Simulation summary

According to r2SCAN, Ti3VFe8 intermetallic (R3m) has a maximum ρλ over the transport axes of 13.3 ×10⁻¹⁶ Ω m² and a transport spin polarization of 55 %.
According to r2SCAN, PdAu6Al2 intermetallic (C2/m) has a maximum ρλ over the transport axes of 14.7 ×10⁻¹⁶ Ω m².
According to r2SCAN, Ti2ReZn (P4/mmm) has a maximum ρλ over the transport axes of 13.6 ×10⁻¹⁶ Ω m².
At the r2SCAN level, Sc4Mg3Pd intermetallic (P4/mmm) shows a maximum ρλ over the transport axes of 17.4 ×10⁻¹⁶ Ω m².